formula  symmetry  functional  result
Ni2Ga2Si  P-3m1  r2SCAN  Ni 3d electron count per atom (filled states) 8.9; band center ε_3d − EF of occupied Ni states -2.96 eV; Ga 4s electron count per atom (filled states) 1.0; band center ε_4s − EF of occupied Ga states -7.89 eV; Ga 4p electron count per atom (filled states) 2.3; band center ε_4p − EF of occupied Ga states -4.89 eV
Ca₂Au₇Al₁₂  P3̄, trigonal  r2SCAN  wavelength of the reflectance dip 520 nm; dip reflectance 55 %
FeRhAl₂  P4/mmm, tetragonal  r2SCAN  real part of the relative permittivity at 633 nm -2.5; imaginary part of the dielectric function at 633 nm 17
Sr₆As₃O₂  I4/mmm, tetragonal  r2SCAN+rVV10  Sr 4d PDOS at EF (states/eV/Sr atom) 0.15; As 4s PDOS at EF (states/eV/As atom) 0.002; As 4p PDOS at EF (states/eV/As atom) 1.43; O 2p PDOS at EF (states/eV/O atom) 0.090
Ra2CaC6O6N6  R-3  HSE06  theoretical electronic band gap 6.07 eV
Mg₄Ga₂N  I4₁/amd, tetragonal  r2SCAN  closest Mg–N contact distance 2.11 Å; dNN(Ga–Ga) 2.72 Å
Ti₃Ni₁₂Ga  P6̄m2, hexagonal  r2SCAN  E_form -0.41 eV atom⁻¹
HgCd₂Te₂Se  Cmc2₁, orthorhombic  r2SCAN+rVV10  c-axis electron effective mass 0.061 m_0; me* along b 0.066 m_0; electron effective mass along [100] 0.074 m_0
C₁₀H₁₈O₄  P1̄, triclinic  r2SCAN+rVV10 shifted to the HSE06 gap  long-wavelength limit of the optical refractive index n∞ 1.57; ion-clamped dielectric constant 2.45; index of refraction n for 589 nm light 1.58; birefringence Δn at long wavelengths 0.113; optical anisotropy Δn (589 nm) 0.121; Abbe number Vd 63
Y₈Te₄Se₃S  R3̄m, rhombohedral  r2SCAN+rVV10  reflectance (λ = 450 nm) 23 %; reflectance (λ = 550 nm) 41 %; reflectance (λ = 633 nm) 50 %; reflectance (λ = 650 nm) 52 %
C₁₃H₁₁ClN₂O₇  P1̄, triclinic  HSE06  theoretical minimum vertical gap between the valence and conduction bands 3.77 eV; theoretical band gap including spin-orbit coupling 3.72 eV
Sr₂GaSi  Amm2, orthorhombic  r2SCAN  Ga 4s electron count per atom (filled states) 1.4; band center ε_4s − EF of occupied Ga states -5.93 eV; Ga 4p electron count per atom (filled states) 2.8; band center ε_4p − EF of occupied Ga states -1.66 eV; Si 3p electron count per atom (filled states) 3.6; band center ε_3p − EF of occupied Si states -1.73 eV